Simulation summary

Compound; System; Functional; Remark; Result
SiH3SiH2(ads) on Si-terminated t-WSi2(112) with preadsorbed Si (14.5 nm⁻²); in-plane cell area 1.24 nm²; rev-vdW-DF2; "this method missed its lab check on clean surfaces; an adsorbed state may be short-lived; the search may have missed a lower arrangement of the layer"; "ΔE_form (ref. SiH4(g) and H2(g)) -1.01 eV; ΔE_ads relative to the clean surface (positive = weaker adsorption) -0.05 eV"
Al(C2H5)3 adsorbed on Al-terminated RuAl(100) precovered with 7.4 CO per nm²; 1.07 nm² cell; RPBE//rev-vdW-DF2; "the same calculation in rev-vdW-DF2 missed its lab check on clean surfaces; the layer rearranges into a lower form than its reference"; adsorption energy ΔE_ads (exothermic negative) 1.12 eV
pristine Pd(111); ordered monolayer of the thiol C8H18S (R-SH → RS* + ½ H2, R = octyl), 5.09 molecules/nm², 1 per cell; BEEF-vdW on rev-vdW-DF2 geometries; "not checked against measurements; r2SCAN+rVV10's magnetism here may be an artefact"; "per-molecule reaction energy ΔE_r (from the uncoated surface and gaseous reactant, ΔE_r < 0 favorable) -1.33 eV; bare-surface work function Φ_0 5.48 eV"
α-cristobalite SiO2(101) with 4.9 Si-CH3 per nm²; etch step (*O)3Si(CH3) + HF(g) + HF(g) → (*O)2SiF(CH3) + *OH + HF(g) (HF breaking the Si-O back bond, with a second HF as the proton's relay), 1.63 nm² cell; r²SCAN+rVV10; "this method missed its lab check on barriers; a higher saddle may lie on the way; the saddle covers only a later part of the step; the saddle covers only part of the step"; E_a,rev (from adsorbed products) 0.09 eV
amorphous InGaZnO4 generated with a cooling rate of 270 K/ps; "O atom (bonded to 1 Ga and 2 Zn; 3.95 Å from the defect) at interstitial H (charge +1; as a hydroxyl; nearest metals Zn at 2.3 Å, Zn at 2.5 Å, Ga at 2.7 Å, Ga at 3.0 Å and In at 3.0 Å)"; LAK on r²SCAN geometries; "such values missed their lab check; a learned potential made the glass"; NQCC C_Q for ¹⁷O 3.65 MHz
m-HfO2; Sc at the Hf position complexed with a vacancy on the O sublattice (Sc_Hf–V_O), q = +2, S = 1/2, 3-fold coordinated O site with a mean Hf–O distance of 2.08 Å, approximate C1 symmetry; PBEsol on HSE06 geometries; -; "spin population summed over all Hf atoms -0.02 electrons; spin population summed over all O atoms 1.03 electrons; spin population summed over all Sc atoms -0.01 electrons"
V_Ga + H near the Al2O3/GaN(0001) interface; d = 3.4 Å into GaN, interface 1: Ga-polar GaN(0001)/Al2O3; r²SCAN; "one site in one model; a metastable level in HSE06; the same calculation in HSE06 missed its lab check"; "ε(+1/0) − E_VBM, GaN 0.25 eV; ε(0/-1) − E_VBM, GaN 0.87 eV"
Al at the coincidence interface of Ir(111) with TiN(001); one solute atom per 1.02 nm², matched at 16:11 surface cells, rotated by 4.3°, TiN strained by 3.6% and 0.3%; RPBE; "not checked against measurements; an idealized interface, with no sites tried inside the TiN"; segregation energy at the preferred site with respect to the substitutional position in bulk Ir (negative = exothermic) -0.19 eV
amorphous In-Zn oxide (In:Zn = 5:1); "In atom (bonded to 5 O; 3.54 Å from the defect) at an O vacancy (charge 0; the missing O was bonded to 2 In and 1 Zn; nearest metals In at 1.2 Å, In at 2.1 Å, Zn at 2.2 Å, Zn at 3.1 Å and In at 3.4 Å)"; HSE06 on r²SCAN geometries; "such values missed their lab check, which had only other elements; a learned potential made the glass"; ¹¹⁵In NMR quadrupolar coupling parameter C_Q 190 MHz
gas-phase reaction of MoCl4 with H2S giving the oxidative-addition product MoH(SH)Cl4; -; ωB97X-D3(BJ); -; "Mo partial charge in the first reactant (Hirshfeld scheme) 0.61 e; length of the reacting S–H bond in the second reactant 1.34 Å; MBO(S–H) for the reacting bond in the second reactant 0.99; S Hirshfeld charge (reactant 2) -0.13 e"
In2O3 in the amorphous phase; In atom (bonded to 6 O at 2.11 to 2.32 Å), quenched sample no. 7, free of defects; LAK on r²SCAN geometries; "such values missed their lab check, which had only other elements; a learned potential made the glass; the sign means little, as η is near 1"; ¹¹⁵In NMR quadrupolar coupling parameter C_Q -193 MHz
SrTiO3 glass; reaction Ti-O + HCl → Ti-Cl + H-O of one molecule with one Ti-O bond, one site chosen for a low-lying TS, bond length 1.8 Å, attacked Ti neighbors: 5 O, leaving O neighbors: 2 Ti + 1 Sr, angles to the bond: 95°, 143°; r²SCAN+rVV10; "a learned potential made the glass; other bonds change too; the molecule falls apart with no barrier; the attacked bond doesn't fully break"; ZPE(products) − ZPE(free reactant molecule) − ZPE(empty glass) 0.16 eV
cluster of 6 In atoms on a single layer of 1T-PtSe2; before reaction with the surface; HSE06+D3(BJ)//r²SCAN+rVV10; "the same calculation in r2SCAN+rVV10 missed its lab check; the program warned about an electronic state"; energy of the non-flat (heaped or upright) geometry referenced to the flat-lying geometry 0.58 eV
TiO2 glass; reaction Ti-O + H2S → Ti-SH + H-O of one molecule with one Ti-O bond, single site chosen for a low-energy TS and product: bond length 2.08 Å, Ti under attack bound to 5 O, departing O bound to 2 Ti with a bond angle of 143°; r²SCAN+rVV10; "a learned potential made the glass; other bonds change too; the attacked bond doesn't fully break; includes a lasting rearrangement of the glass"; "ZPE(TS) − ZPE(free gas) − ZPE(empty glass) 0.01 eV; ZPE(products) − ZPE(free reactant molecule) − ZPE(empty glass) 0.15 eV"
Cl segregated to the Σ3 (112)[1-10] coherent twin STGB in body-centred cubic W; substitutional at W site, 8.13 solute atoms/nm²; PBEsol + spin-orbit coupling + Landauer transport; "the same calculation in r2SCAN missed its lab check on pure metals' clean boundaries; the solute changed the boundary's structure; may not be converged"; "impurity-induced excess boundary resistance (resistance × area) 1.01 fΩ m²; RA 2.20 fΩ m²; mean electron reflectance 63.2 %; areal Landauer conductance 0.2873 ×10¹⁵ S/m²"
unsupported (211) nanosheet comprising 5 cationic layers of antipolar Pbca-ZrO2; indexing cell 10.1 × 5.3 × 5.1 Å, biaxial strain: -3%, adsorbates: none; one-shot HSE06 on r²SCAN+rVV10 orbitals and geometries; "not checked against measurements; the k-mesh can miss a band edge"; "ionization energy averaged over both surfaces 7.75 eV; mean electron affinity of the two faces 2.17 eV; calculated band gap (counting any surface states) 5.58 eV"